Computed values

| Compound | Space group | Functional | Shear modulus [GPa] | Young's modulus E [GPa] |
|---|---|---|---|---|
| cubic Ti₃Mn₃N | Fd3̄m | DFT-PBEsol | 127 | 322 |
| tetragonal U₄Co₄GaAl | P4/m | DFT-PBEsol | 52 | 142 |